[r²SCAN+rVV10 on rev-vdW-DF2 geometries] bare (110) surface of NiAl, ordered monolayer of the phosphonic acid C18H39O3P (R-PO(OH)2 → RPO3* + H2, R = octadecyl) (remark: not checked against measurements; a small difference, which magnifies errors; at one density or more, the molecules pull a cation off the surface, and may etch it): grafting energy per additional molecule between grafting densities of 3.46 and 4.33 nm⁻² (negative = favourable) = -1.0 eV